crystal & case & method & remark & highest occupied level with respect to that of the wurtzite film, using the anions for alignment [eV] & ΔE$_c$ (conduction-band edge minus that of the wurtzite film, anion-referenced) [eV] \\
\hline
planar-constrained hexagonal h-GaN with 16.7% of the cations replaced by Zn and 16.7% by Zr & epitaxially strained to the (0001) plane of the wurtzite phase at 0% biaxial strain, single Ga$_{32}$Zn$_8$Zr$_8$N$_{48}$ SQS & HSE06 on r2SCAN+rVV10 geometries & not checked against measurements & 0.18 & 0.20 \\